{"formula": "SnTaSSe₃", "sg": "P3m1", "case": "strained +4.5% in shear between [11-20] and [1-100]", "xc": "HSE06+D3(BJ)", "density of states within about 0.2 eV of the Fermi level [states/eV per atom]": 0.265, "energy relative to the unstrained cell [meV/atom]": 7.146, "shear stress [GPa]": 2.457}
{"formula": "In₃VZr₂", "sg": "R-3m", "xc": "WC", "density of states within about 0.2 eV of the Fermi level [states/eV per atom]": 0.811, "spin polarisation near the Fermi level [%]": -1.17, "largest spin moment on one atom [μB]": 1.034}
{"formula": "Cu₂AgAsTe₄", "sg": "I-42m", "case": "biaxially strained by -1.6% in the (001) plane", "xc": "optB88-vdW", "density of states within about 0.2 eV of the Fermi level [states/eV per atom]": 0.308}
{"formula": "AgF₂", "sg": "P2₁/c", "case": "biaxially strained by -0.5% in the (001) plane", "xc": "AM05", "density of states within about 0.2 eV of the Fermi level [states/eV per atom]": 0.446}
{"formula": "SnNi₃", "sg": "Pm-3m", "case": "same cell size and shape as Ni₃Ga", "xc": "mBEEF", "density of states within about 0.2 eV of the Fermi level [states/eV per atom]": 0.531, "mean Fermi velocity [10⁵ m/s]": 1.805, "spin polarisation near the Fermi level [%]": -24.29, "largest spin moment on one atom [μB]": 0.042}
{"formula": "Ni₂LaSbAs", "sg": "Cmcm", "xc": "DFT (PBEsol)", "density of states within about 0.2 eV of the Fermi level [states/eV per atom]": 0.413}
{"formula": "Co₄Mn₃Ge₂", "sg": "P-3m1", "xc": "DFT (PBEsol)", "density of states within about 0.2 eV of the Fermi level [states/eV per atom]": 0.519, "spin polarisation near the Fermi level [%]": 34.17, "shear modulus (Hill average) [GPa]": 90.47, "Young's modulus (Hill average) [GPa]": 236.7, "elastic constant C11 [GPa]": 380.6, "elastic constant C12 [GPa]": 149.9}
{"formula": "MoSeTe", "sg": "P-3m1", "case": "same cell size and shape as ZrSeTe", "xc": "DFT-LDA", "density of states within about 0.2 eV of the Fermi level [states/eV per atom]": 0.603, "largest spin moment on one atom [μB]": 0.000}
{"formula": "NiCuP", "sg": "P4/nmm", "xc": "WC", "density of states within about 0.2 eV of the Fermi level [states/eV per atom]": 0.641}
{"formula": "Fe₂Si", "sg": "P-3m1", "case": "biaxially strained by -0.5% in the (0001) plane", "xc": "WC", "density of states within about 0.2 eV of the Fermi level [states/eV per atom]": 0.557, "spin polarisation near the Fermi level [%]": 59.22, "largest spin moment on one atom [μB]": 2.506}
{"formula": "InLaTe", "sg": "P4/nmm", "xc": "WC", "density of states within about 0.2 eV of the Fermi level [states/eV per atom]": 0.866}
{"formula": "Cu3Au-type Ir₃Hf", "case": "strained +0.75% in shear between [001] and [110]", "xc": "MS-B86bl", "density of states within about 0.2 eV of the Fermi level [states/eV per atom]": 0.660, "mean Fermi velocity [10⁵ m/s]": 5.122, "energy relative to the unstrained cell [meV/atom]": 0.615, "shear stress [GPa]": 1.747}
{"formula": "ScZrV2Sb2", "sg": "I4mm", "xc": "DFT (PBEsol)", "density of states within about 0.2 eV of the Fermi level [states/eV per atom]": 0.540, "shear modulus (Hill average) [GPa]": 56.93, "Young's modulus (Hill average) [GPa]": 148.4, "elastic constant C11 [GPa]": 167.1, "elastic constant C12 [GPa]": 98.73, "elastic constant C13 [GPa]": 97.36}
{"formula": "β-MoB", "case": "biaxially strained by +3.6% in the (100) plane", "xc": "revTPSS", "density of states within about 0.2 eV of the Fermi level [states/eV per atom]": 0.484, "mean Fermi velocity [10⁵ m/s]": 5.605, "energy relative to the unstrained cell [meV/atom]": 48.49, "mean in-plane stress, positive in tension [GPa]": 20.19}
{"formula": "V2S3", "sg": "R-3c", "case": "at 2 GPa", "xc": "hybrid DFT (HSE06)", "density of states within about 0.2 eV of the Fermi level [states/eV per atom]": 0.203}
{"formula": "Mg4RhNi", "sg": "P4/mmm", "xc": "r²SCAN-L", "remark": "doubtful", "density of states within about 0.2 eV of the Fermi level [states/eV per atom]": 0.397}
{"formula": "Zn₂ZrAg", "sg": "Amm2", "case": "same cell size and shape as MgZrZn₂", "xc": "DFT (PBEsol)", "density of states within about 0.2 eV of the Fermi level [states/eV per atom]": 0.613, "mean Fermi velocity [10⁵ m/s]": 3.801, "Drude plasma energy (mean over directions) [eV]": 3.835, "resistivity times mean free path, ρλ (mean over directions) [10⁻¹⁶ Ω m²]": 14.82}
{"formula": "Ba₂N₂H", "sg": "C2/c", "xc": "DFT (PBEsol)", "density of states within about 0.2 eV of the Fermi level [states/eV per atom]": 0.411}
{"formula": "CaInN", "sg": "P4/nmm", "xc": "optB86b-vdW", "density of states within about 0.2 eV of the Fermi level [states/eV per atom]": 0.127}
{"formula": "InGaTa₄C₂", "sg": "P-6m2", "xc": "r²SCAN+D3(BJ)-ATM+SOC", "density of states within about 0.2 eV of the Fermi level [states/eV per atom]": 0.402}
{"formula": "Ta4WV", "sg": "P4/mmm", "xc": "MS-PBEl", "density of states within about 0.2 eV of the Fermi level [states/eV per atom]": 1.217}
{"formula": "SnNi₃N", "sg": "Pm-3m", "xc": "vdW-DF3-opt2", "density of states within about 0.2 eV of the Fermi level [states/eV per atom]": 0.757}
{"formula": "YNiB2", "sg": "Amm2", "case": "+1.5% uniaxial strain along [100]", "xc": "SCAN+rVV10", "density of states within about 0.2 eV of the Fermi level [states/eV per atom]": 0.554, "mean Fermi velocity [10⁵ m/s]": 2.884, "energy relative to the unstrained cell [meV/atom]": 1.897, "uniaxial stress, positive in tension [GPa]": 2.511}
{"formula": "eta-Ti3N2", "sg": "R-3m", "case": "at 20 GPa", "xc": "DFT-LDA", "density of states within about 0.2 eV of the Fermi level [states/eV per atom]": 0.476}
{"formula": "NiMn₃Lu₂Si₄", "sg": "C222", "xc": "hybrid DFT (HSE06)", "density of states within about 0.2 eV of the Fermi level [states/eV per atom]": 0.334, "spin polarisation near the Fermi level [%]": -38.19, "largest spin moment on one atom [μB]": 4.029}
{"formula": "Sn₃NiLa₂", "sg": "Pmm2", "case": "same cell size and shape as La₂NiGe₃", "xc": "r²SCAN+rVV10", "density of states within about 0.2 eV of the Fermi level [states/eV per atom]": 0.464}
{"formula": "PtSi", "sg": "C2/m", "xc": "GAM", "density of states within about 0.2 eV of the Fermi level [states/eV per atom]": 0.300, "mean Fermi velocity [10⁵ m/s]": 9.997}
{"formula": "L12 ZrAl3", "sg": "Pm-3m", "case": "on the lattice of ZrPt3", "xc": "optB88-vdW", "density of states within about 0.2 eV of the Fermi level [states/eV per atom]": 0.448, "mean Fermi velocity [10⁵ m/s]": 7.197}
{"formula": "FeCeGe₃", "sg": "I4mm", "case": "+1% [001] uniaxial strain", "xc": "rev-vdW-DF2", "remark": "doubtful: the average over energy may be far from the value at the Fermi level itself, and can even change the other way", "density of states within about 0.2 eV of the Fermi level [states/eV per atom]": 1.625}
{"formula": "MoNb₇", "sg": "P4/mmm", "xc": "MS-B86bl", "density of states within about 0.2 eV of the Fermi level [states/eV per atom]": 1.305}
{"formula": "PdTi₅", "sg": "Cmmm", "xc": "DFT (PBEsol)", "density of states within about 0.2 eV of the Fermi level [states/eV per atom]": 1.350, "Drude plasma energy (mean over directions) [eV]": 3.684, "resistivity times mean free path, ρλ (mean over directions) [10⁻¹⁶ Ω m²]": 9.537}
{"formula": "Lu2CuAu", "sg": "Fm-3m", "case": "on the lattice of Y2CuAu", "xc": "DFT (r2SCAN)", "density of states within about 0.2 eV of the Fermi level [states/eV per atom]": 0.534, "mean Fermi velocity [10⁵ m/s]": 5.572}